{"formula": "bare W(110)", "case": "surface W atom (bonded to 10 W, and to Sn of the adsorbate; level with the adsorbate-free surface's top heavy atom) beside intact adsorbed Sn(NMe2)4, coverage 0.88 per nm²", "xc": "r2SCAN on r2SCAN+rVV10 geometries", "remark": "at best metastable, as a reacted form is lower", "atoms-in-molecules (AIM) charge on W in the ground state [e]": -0.04, "Bader charge of W with the core hole (hole charge included) [e]": -0.63}